AgCu2Sn4 (space group R-3m) by DFT-HSE06 (remark: doubtful) => density of electronic states g(E) within roughly 0.2 eV on either side of the Fermi level 0.350 states/eV per atom
HfAlC2 (space group P4/mmm) by BEEF-vdW => density of electronic states g(E) within roughly 0.2 eV on either side of the Fermi level 0.607 states/eV per atom, average electron speed at the Fermi level 4.395 10⁵ m/s
Sc2FeCuCo4C2 (space group I4/mmm) by AM05 => density of electronic states g(E) within roughly 0.2 eV on either side of the Fermi level 0.590 states/eV per atom
TaZnSi2 (space group P4/mmm) by rev-vdW-DF2 => density of electronic states g(E) within roughly 0.2 eV on either side of the Fermi level 0.644 states/eV per atom